DFT-PBEsol gives PbAs2O6 in P-31m a B0 of 124 GPa.

PET-OMat-S+D3(BJ) (machine-learned potential) predicts that γ-indium(II) selenide in R3m (+1% uniaxial deformation along [0001]) has a strain energy of 0.263 meV atom⁻¹ and a tension-positive uniaxial stress of 0.249 GPa.